First-principles data

HSE06 on r²SCAN geometries gives an H atom (neighbours Ga at 1.56 Å (which has 3 O); nearest O at 2.60 and 2.62 Å) at interstitial H (charge -1; as H on metal; nearest metals Ga at 1.6 Å, Zn at 2.5 Å, Zn at 2.8 Å, Ga at 3.1 Å and Ga at 3.2 Å) in amorphous InGaZnO4 (cooled at 270 K/ps) (remark: such values missed their lab check, which had only other elements; a learned potential made the glass; usually not the lowest form at this charge) a ²H quadrupole coupling constant C_Q of 0.077 MHz and a ηQ of 0.01.